Calculated properties

At the PBEsol level, a (010)-oriented surface of orthorhombic indium monoantimonide (InSb) (Pmmn) (11.7 Å thin film) shows a D(E) averaged from about 0.2 eV below to about 0.2 eV above E_F of 0.430 states/eV per atom.

At the r2SCAN level, the (11-20) surface of CuAl (R-3m) (8.2 Å film) (remark: doubtful) shows a D(E) averaged from about 0.2 eV below to about 0.2 eV above E_F of 0.459 states/eV per atom.

According to PBEsol, a (111)-oriented surface of awaruite (Ni3Fe) (6.0 Å thin film) (remark: doubtful) has a D(E) averaged from about 0.2 eV below to about 0.2 eV above E_F of 0.984 states/eV per atom and a spin polarization near E_F of -52.76 %.

At the PBEsol level, orthorhombic PtNiSi2(010) (Pmc21) (5.8 Å thin film) shows a D(E) averaged from about 0.2 eV below to about 0.2 eV above E_F of 0.603 states/eV per atom.

According to PBE, orthorhombic HfV3(100) (Cmmm) (9.2 Å thin film) has a D(E) averaged from about 0.2 eV below to about 0.2 eV above E_F of 1.327 states/eV per atom.

According to PBE, L10 iron platinum(101) (4.4 Å thin film) has a D(E) averaged from about 0.2 eV below to about 0.2 eV above E_F of 0.992 states/eV per atom, a spin polarization near E_F of -63.00 % and a largest atomic spin magnetic moment of 3.061 μ_B.

According to revPBE, orthorhombic MnCoPdNi(110) (Pmm2) (4.2 Å thin film) has a D(E) averaged from about 0.2 eV below to about 0.2 eV above E_F of 1.040 states/eV per atom, a spin polarization near E_F of -65.61 % and a largest atomic spin magnetic moment of 3.938 μ_B.

According to r²SCAN+rVV10, Heusler MnCo2Si(110) (Fm-3m) (3.9 Å thin film) has a D(E) averaged from about 0.2 eV below to about 0.2 eV above E_F of 0.732 states/eV per atom, a spin polarization near E_F of -17.26 % and a largest atomic spin magnetic moment of 3.531 μ_B.

At the optB88-vdW level, trigonal FeCo2 (P-3m1) shows a D(E) averaged from about 0.2 eV below to about 0.2 eV above E_F of 1.067 states/eV per atom, an average Fermi velocity of 2.933 10⁵ m/s, a spin polarization near E_F of -63.17 % and a largest atomic spin magnetic moment of 2.456 μ_B.

According to PBEsol, the (001) surface of LaNiBN (P4/nmm) (14.7 Å film) has a D(E) averaged from about 0.2 eV below to about 0.2 eV above E_F of 0.520 states/eV per atom.

According to LDA, tetragonal ordered MnSe0.5Te0.5 (P4mm) has a D(E) averaged from about 0.2 eV below to about 0.2 eV above E_F of 0.683 states/eV per atom, an average Fermi velocity of 2.648 10⁵ m/s, a spin polarization near E_F of 47.54 % and a largest atomic spin magnetic moment of 1.587 μ_B.

According to PBE, monoclinic Pd5Cu2(100) (C2/m) (10.9 Å thin film) has a D(E) averaged from about 0.2 eV below to about 0.2 eV above E_F of 1.340 states/eV per atom.

At the r²SCAN+rVV10 level, trigonal VMoN2(10-10) (P-3m1) (9.6 Å thin film) shows a D(E) averaged from about 0.2 eV below to about 0.2 eV above E_F of 0.480 states/eV per atom.

According to PBE, a (001) film of TiGe2 (about 11 Å thick) has a D(E) averaged from about 0.2 eV below to about 0.2 eV above E_F of 0.721 states/eV per atom.

At the LDA level, trigonal Au2Cu(0001) (P-3m1) (6.7 Å thin film) (remark: doubtful) shows a D(E) averaged from about 0.2 eV below to about 0.2 eV above E_F of 0.318 states/eV per atom.

According to LDA, rhombohedral ordered Ta0.5Nb0.5C(11-20) (R-3m) (7.8 Å thin film) has a D(E) averaged from about 0.2 eV below to about 0.2 eV above E_F of 0.530 states/eV per atom.